We ran LC-ωPBE-D3(BJ)/SMD//B3LYP-D4 on Si–Si scission by aqueous HF/H₃O⁺ in SiH(OH)₂-SiH₃ (Si cluster model) (3 further explicit waters, etchant at 1 mol/L, its parts already together, associative path) (remark: this method missed its lab check; in ωB97M-V/SMD it lies below a neighboring minimum, so is no barrier from that side) and found that its relative free energy of TS3 (3 H transfers, 25 °C, isolated reactants = 0) is 88.3 kJ mol⁻¹.
We ran HSE06 ΔSCF on r2SCAN+rVV10 geometries on a C atom (in C6H18MoN3; bonded to 3 H and N; one of 6 alike) of the adsorbed product of the step O-H* + Mo(NMe2)4 → O-Mo(NMe2)3* + HNMe2 on α-cristobalite SiO2(101) with 4.9 single silanols per nm² (coverage 0.61 per nm²) (remark: its lab check passed, but had no case like this; the product may have lower forms) and found that its C 1s binding energy (referenced to the vacuum level of the adsorbate-free surface, calibrated to one measured line) is 291.01 eV.
We ran RPBE//r2SCAN+rVV10 on the reaction BCl3(g) + H* → BCl2* + HCl(g) (exchange with a surface group; the two bonds swap partners) at a surface Sn atom next to Ge on H/Ge(001)-(2×1) (2.56 nm² cell) (remark: not checked against measurements) and found that its barrier height referenced to the adsorbed state is 1.23 eV, its E_TS relative to separated reactants is 1.58 eV, its backward barrier from the adsorbed products is 0.60 eV and its maximum uphill energy along the full pathway through desorption, from any state to any later one is 1.58 eV.
When a W atom occupying a Ga lattice site in zinc-blende GaAs (space group No. 216) (charge +1, spin 1, about Td symmetry, nucleus: As with 4 Ga at 2.45 to 2.46 Å, 6.18 Å from the atom with the most spin, mean of 12 alike) is calculated with r2SCAN on HSE06 geometries (remark: the isotropic part lacks core polarization; in a test radical the isotropic part was over 25% off the all-electron value), the ⁷⁵As isotropic hyperfine coupling constant a_iso is 3.38 MHz and the ⁷⁵As anisotropic hyperfine constant b (A∥ = a + 2b) is 0.48 MHz.
When a (100) superlattice of anatase TiO2 and HfO2 (3 and 1 cation planes in turn, stress-free, space group P21/m, the ideal anatase cell's axes, single domain at 0 K and fixed strain) is calculated with LDA (remark: the same calculation in r2SCAN+rVV10 missed its lab check), the minimum eigenvalue of the total (electronic + ionic) dielectric tensor is 23.6, the middle principal value of the diagonalised static permittivity tensor is 55.3 and the static dielectric constant κ along the highest-permittivity principal axis is 71.0.
We ran HSE06 on a Ta atom occupying a Hf lattice site neighboring a La atom occupying a Zr lattice site in ordered Hf₀.₅Zr₀.₅O₂ (space group No. 7) (polar orthorhombic phase, Hf and Zr in alternate (001) planes, charge +1, spin 1/2, about C1 symmetry, nucleus: Zr with 7 O at 2.02 to 2.27 Å, 2.12 Å from the atom with the most spin) (remark: a lower, rearranged state exists; the isotropic part is numerically unsure by about 3 MHz; the isotropic part lacks core polarization) and found that its ⁹¹Zr hyperfine interaction tensor eigenvalue closest to zero is 14.4 MHz, its intermediate-magnitude principal value of the ⁹¹Zr hyperfine tensor is 16.4 MHz and its ⁹¹Zr principal hyperfine coupling constant of largest magnitude is 17.6 MHz.
When Si diffusion along the Σ11 (332)[1-10] symmetric tilt grain boundary in bcc W is calculated with RPBE (remark: the same calculation in r2SCAN missed its lab check), the substitutional silicon energy relative to the most stable silicon state there is 0.00 eV, the energy difference between the substitutional Si–vacancy pair on W sites and the most stable state of Si there is 1.29 eV and the ΔE of the Si interstitial or interstitialcy vs. the most stable Si configuration there is 0.50 eV.
When AlMo₃ (space group No. 223) is calculated with RPBE on r2SCAN geometries, the heat of formation is -0.23 eV per atom.
When the cleavage of the Si–Si bond in the Si cluster model Si(SiH₃)(OH)₂-SiH₃ by aqueous OH⁻ (4 further explicit waters, etchant at 1 mol/L, associative path) is calculated with r2SCAN-D4/SMD//B3LYP-D4 (remark: this method missed its lab check; the change with temperature is unreliable), the base-10 logarithm of the per-bond Eyring rate in s⁻¹ at 80 °C and an etchant concentration of 1 mol L⁻¹ is 3.9.
We ran HISS on W on Ga's site with added H near the interface of amorphous Al2O3 on β-Ga2O3(-201) (0.3 Å into the β-Ga2O3 from interface 1) (remark: one site in one model; a metastable level in HSE06; includes a wider rearrangement of the stack; its depth differs with its charge; not checked against measurements) and found that its (-1/-2) charge transition level above the VBM of β-Ga₂O₃ is 4.65 eV.
We ran LAK on r2SCAN geometries on an O atom (bonded to 1 In, 1 Ga and 2 Zn; 3.28 Å from the defect) at interstitial H (charge -1; as H on metal; nearest metals Zn at 1.6 Å, Zn at 1.8 Å, In at 2.6 Å, Ga at 3.1 Å and Ga at 3.4 Å) in amorphous In-Ga-Zn-O (In:Ga:Zn = 2:3:1) (remark: such values missed their lab check; a learned potential made the glass; usually not the lowest form at this charge; includes a lasting rearrangement of the glass) and found that its oxygen-17 quadrupolar coupling C_Q is 2.22 MHz.
We ran r2SCAN on r2SCAN+rVV10 geometries on the reaction B-O + HCl → B-Cl + H-O of one molecule with one B-O bond in borosilicate glass with an atomic ratio B:Si = 4:15 (modeled as Si₃₀B₈O₇₂) (at one 1.37 Å bond picked for a low product, with the attacked B bonded to 3 O, and the leaving O to 2 B at an angle of 130° to the bond) (remark: not checked against measurements; the glass is a bond-switching model) and found that its reactant complex energy with respect to the isolated molecule and the empty glass is -0.21 eV.